{"compound": "CoAu2Sn4", "space_group": "C2/m", "method": "r2SCAN", "minimum Co–Sn interatomic distance [angstrom]": 2.58, "minimum Au–Sn interatomic distance [angstrom]": 2.76}
{"compound": "Ba₈P₅At", "space_group": "I4̄", "method": "r2SCAN+rVV10", "minimum Ba–P interatomic distance [angstrom]": 3.16, "minimum Ba–At interatomic distance [angstrom]": 3.53}
{"compound": "Sr₄Ta₂O₉", "space_group": "P2₁/c", "method": "r2SCAN", "minimum Ta–O interatomic distance [angstrom]": 1.90, "minimum Sr–O interatomic distance [angstrom]": 2.39}
{"compound": "KMnPuCl₆", "space_group": "P3̄1c", "method": "r2SCAN+U+rVV10", "minimum Mn–Cl interatomic distance [angstrom]": 2.55, "minimum Pu–Cl interatomic distance [angstrom]": 2.73, "minimum K–Cl interatomic distance [angstrom]": 3.08}
{"compound": "PbTe₃", "space_group": "P4/nmm", "method": "r2SCAN+rVV10", "minimum Pb–Te interatomic distance [angstrom]": 3.13, "minimum Te–Te interatomic distance [angstrom]": 3.18}
{"compound": "MnCoB₂", "space_group": "P2₁/m", "method": "r2SCAN", "minimum B–B interatomic distance [angstrom]": 1.79, "minimum Co–B interatomic distance [angstrom]": 2.11, "minimum Mn–B interatomic distance [angstrom]": 2.12}
{"compound": "Ti₁₁Ni₄Zn₉", "space_group": "Cmmm", "method": "r2SCAN", "minimum Ti–Ni interatomic distance [angstrom]": 2.47, "minimum Zn–Zn interatomic distance [angstrom]": 2.58, "minimum Ni–Zn interatomic distance [angstrom]": 2.61, "minimum Ti–Zn interatomic distance [angstrom]": 2.71}
{"compound": "Li₄SrCu₃F₁₂", "space_group": "Im3̄", "method": "r2SCAN", "minimum Cu–F interatomic distance [angstrom]": 1.90, "minimum Li–F interatomic distance [angstrom]": 1.99, "minimum Sr–F interatomic distance [angstrom]": 2.64}
{"compound": "Pt₂ZnAl", "space_group": "P4/mmm", "method": "r2SCAN", "minimum Pt–Al interatomic distance [angstrom]": 2.67, "minimum Pt–Zn interatomic distance [angstrom]": 2.67}
{"compound": "Ca₂CuGe₆", "space_group": "Amm2", "method": "r2SCAN", "minimum Cu–Ge interatomic distance [angstrom]": 2.37, "minimum Ge–Ge interatomic distance [angstrom]": 2.47, "minimum Ca–Ge interatomic distance [angstrom]": 3.08}
{"compound": "Y₂PdPtSb₂", "space_group": "Pm", "method": "r2SCAN", "minimum Pd–Sb interatomic distance [angstrom]": 2.83, "minimum Pt–Sb interatomic distance [angstrom]": 2.84, "minimum Y–Pd interatomic distance [angstrom]": 2.84, "minimum Y–Pt interatomic distance [angstrom]": 2.84}
{"compound": "Pd4AgB", "space_group": "Immm", "method": "r2SCAN", "minimum B–B interatomic distance [angstrom]": 1.82, "minimum Pd–B interatomic distance [angstrom]": 2.08, "minimum Pd–Ag interatomic distance [angstrom]": 2.78}
{"compound": "InVBr₃", "space_group": "Pnma", "method": "r2SCAN+U+rVV10", "minimum V–Br interatomic distance [angstrom]": 2.62, "minimum In–Br interatomic distance [angstrom]": 3.16}
{"compound": "Rb₅Te₂Br₂", "space_group": "Cmce", "method": "r2SCAN+rVV10", "minimum Te–Te interatomic distance [angstrom]": 3.40, "minimum Rb–Br interatomic distance [angstrom]": 3.47}
{"compound": "AgCuScF6", "space_group": "C2/c", "method": "r2SCAN+U", "minimum Cu–F interatomic distance [angstrom]": 1.93, "minimum Sc–F interatomic distance [angstrom]": 1.97, "minimum Ag–F interatomic distance [angstrom]": 2.36}
{"compound": "Ba₂CeSnS₆", "space_group": "P2₁/c", "method": "r2SCAN+rVV10", "minimum Sn–S interatomic distance [angstrom]": 2.54, "minimum Ce–S interatomic distance [angstrom]": 2.67, "minimum Ba–S interatomic distance [angstrom]": 3.17}